| Formula | Functional | Remark | Log10 of the doping limit per cm³ |
|---|---|---|---|
| ZnTe, doped with 10^18.85 cm⁻³ Li and 10^20.7 cm⁻³ S, grown at 1000 °C with anion share 0.96 | VASP (PBEsol with hybrid band edges) | in holes, at the solubility limit | 19.00 |